Q: What does DFT-PBEsol give for the band of the bend of OH bonded to Si (the 2nd highest in wavenumber of 3 such; one mode per cell) at the reacting site after the step O-SiH2I* + H2O → O-SiH2(OH)* + HI (earlier: SiH2I2 binds at O-H and loses I as HI) on hydroxylated α-cristobalite SiO₂(101) (single silanols, 4.9 OH/nm²) (simulation cell of 1.6 nm²) (remark: such values missed their lab check in r2SCAN+rVV10; the product may have lower forms)?
A: The harmonic frequency is 1050 1/cm.

Q: What does r2SCAN+rVV10 give for a gain peak (mostly the scissor of BH2 bonded to Si) in the infrared difference spectrum (after less before, reacting groups only, field normal to the surface, 20 cm-1 line width) of the step BH3(g) → BH2* + H* (at an adatom and the nearest rest atom (bare Si and bare Si)) on clean Si(111)-2×2 with adatoms (simulation cell of 1.5 nm²) (remark: the product may have lower forms)?
A: The harmonic frequency is 1126 1/cm.

Task: estimate the DFT-PBEsol result for the band of the antisymmetric deformation of CH3 bonded to O (6 modes per cell) at the reacting site after the step O-H* + Hf(OMe)4 → O-Hf(OMe)3* + MeOH on hydroxylated (1̄11)-oriented monoclinic HfO₂ surface with 2.3 × 10¹⁴ terminal and 2.3 × 10¹⁴ bridging OH per cm² (simulation cell of 1.3 nm²) (remark: such values missed their lab check in r2SCAN+rVV10; the product may have lower forms).
Answer: intensity-weighted band center in the harmonic approximation 1425 1/cm

Q: What does r2SCAN+rVV10 give for a gain peak (mostly the antisymmetric deformation of CH3 bonded to C) in the infrared difference spectrum (after less before, reacting groups only, field normal to the surface, 20 cm-1 line width) of the step N-H* + Hf(NEtMe)4 → N-Hf(NEtMe)3* + HNEtMe on β-Si₃N₄(0001) surface terminated with 6.0 NH₂ and 6.0 NH per nm² (simulation cell of 1.5 nm²) (remark: such values missed their lab check in r2SCAN+rVV10; the product may have lower forms)?
A: The harmonic frequency is 1493 1/cm.